Simulation summary

monoclinic MgPb<sub>3</sub>S<sub>3</sub>Se (Cm) / hybrid DFT (HSE06) / calculated minimum vertical band gap 1.757 eV
monoclinic La<sub>3</sub>Pt<sub>2</sub>Si<sub>4</sub> (C2/m) / DFT (r2SCAN) / unit-cell edge length a 11.47 Å / lattice constant b 4.177 Å / unit cell dimension c 8.463 Å
trigonal TiMo<sub>3</sub>S<sub>4</sub>Se<sub>4</sub> (P3m1), neutral missing Se atom (site 1 of 4), supercell size: 36 atoms, reference: pure elements / PET-OMat-S (machine-learned potential) (remark: doubtful: it includes the strain energy of another functional's geometry) / E<sub>form</sub> 2.7 eV
Li2PbF6 (R3), neutral F vacancy (site 2 of 2), 36-atom cell, from the pure elements / hybrid DFT (HSE06) / E<sub>form</sub> 2.8 eV
tetragonal La<sub>2</sub>AgCu (P4/mmm) / WC / calculated bandgap 0.0 eV
As<sub>2</sub>Se<sub>3</sub>, Si on the As site (6-fold site) in a sheet, 6.25% Si doping / DFT (PBEsol) / vacuum work function 4.4 eV
tetragonal TaNb<sub>2</sub>MoCo<sub>12</sub> (I4mm), neutral Ta-on-Co antisite defect (site 1 of 4), 32 atoms per supercell / r2SCAN+rVV10 / near-Fermi-level density of states (DOS, window half-width ≈ 0.4 eV) 0.796 states/eV per atom
Zr6C3N (C2) / DFT (r2SCAN) / average distance from N to its 6 nearest neighbors 2.309 Å / average distance from C to its 6 nearest neighbors 2.317 Å
TaW2MoSi8 (C2/m), neutral C interstitial, 36-atom cell, from the pure elements / DFT (r2SCAN) / E<sub>form</sub> 3.9 eV
NaSrVF6 (P312), neutral F vacancy, 27-atom cell / DFT (r2SCAN) / total spin magnetic moment of the cell 7 Bohr magnetons / max. atomic spin moment m<sub>s</sub> 2.076 Bohr magnetons
SrCaZn2Si2 (P-3m1), (11-20) surface, 8.4 Å film / hybrid DFT (HSE06) (remark: doubtful: it includes the strain energy of another functional's geometry) / surface energy γ 1.0 J/m2
orthorhombic Ti<sub>3</sub>Ir (Immm), (010) facet, 4.4 Å thick film / hybrid DFT (HSE06) / near-Fermi-level density of states (DOS, window half-width ≈ 0.2 eV) 1.254 states/eV per atom
1T-VSe<sub>2</sub>, Te on the Se site, 1 out of 18 / PET-OMat-S (machine-learned potential) (remark: doubtful: it includes the strain energy of another functional's geometry) / substitution energy E<sub>sub</sub> 0.5 eV
CaZn (P63/mmc), Li substituting for Zn (site 2 of 2), 1 in 16 / DFT (PBEsol) / near-Fermi-level density of states (DOS, window half-width ≈ 0.4 eV) 0.760 states/eV per atom
hexagonal WTe<sub>2</sub> (P-6m2), isolated sheet, 1-layer-thick film / hybrid DFT (HSE06) / calculated bandgap 1.5 eV [experiment: WTe2 (1T', 6-layer polytype): band gap 0.06 eV (quantum spin Hall monolayer on bilayer graphene/6H-SiC, scanning tunneling spectroscopy)]
hexagonal Nb<sub>2</sub>Mo<sub>3</sub>N<sub>5</sub> (P-6m2), S on the N site (site 3 of 3), 1 out of 20 / hybrid DFT (HSE06) / near-Fermi-level density of states (DOS, window half-width ≈ 0.4 eV) 0.318 states/eV per atom
monoclinic GaAlSSe<sub>2</sub> (Cc) / DFT (r2SCAN) / reciprocal of the direction-averaged inverse hole effective mass 0.625 m_e / G<sub>VRH</sub> 23.70 GPa / polycrystalline Young's modulus (Hill) 58.05 GPa / ν<sub>VRH</sub> 0.225 / polycrystalline longitudinal sound velocity 4.119 km/s / S-wave velocity of the polycrystalline material 2.454 km/s
monoclinic Ba<sub>3</sub>Pd<sub>2</sub>Cu<sub>2</sub> (C2/m), (010) facet, 6.6 Å thick film / HISS / near-Fermi-level density of states (DOS, window half-width ≈ 0.2 eV) 0.550 states/eV per atom
cadmoselite (CdSe) / DFT (r2SCAN) / unit-cell edge length a 4.340 Å / unit cell dimension c 7.077 Å [experiment: a = 4.3, c = 7.01 Å (wurtzite, 300 K)]
tetragonal TaAs<sub>2</sub> (I4/mmm), (100) facet, 10.2 Å thick film / DFT (r2SCAN) / average nearest-neighbor distance 2.667 Å / slab thickness d between the centres of the outermost atoms 8.583 Å / shortest nearest-neighbor distance 2.575 Å
rhombohedral NaTbSe<sub>2</sub> (R-3m), (11-20) facet, 8.2 Å thick film / DFT (PBEsol) / max. atomic spin moment m<sub>s</sub> 5.874 Bohr magnetons
cubic Na<sub>3</sub>AuIn<sub>2</sub> (Fd-3m), neutral missing Au atom, supercell size: 24 atoms, reference: pure elements / optB88-vdW (remark: doubtful: it includes the strain energy of another functional's geometry) / E<sub>form</sub> 1.3 eV
orthorhombic AgGa<sub>2</sub>AsSeS (C222<sub>1</sub>) / DFT (PBEsol) / G<sub>VRH</sub> 25.01 GPa / polycrystalline Young's modulus (Hill) 66.45 GPa / highest Γ-point phonon frequency of the simulation cell 322.1 1/cm / E<sub>mix</sub> (ref. AgGa<sub>2</sub>AsSe<sub>2</sub> and AgGa<sub>2</sub>AsS<sub>2</sub>, both I-4m2) -1.767 meV atom⁻¹ / ν<sub>VRH</sub> 0.328 / polycrystalline longitudinal sound velocity 4.301 km/s
hexagonal Sc<sub>6</sub>ZnBi<sub>2</sub> (P-62m), (10-10) facet, 13.5 Å thick film / hybrid DFT (HSE06) / calculated bandgap 0.0 eV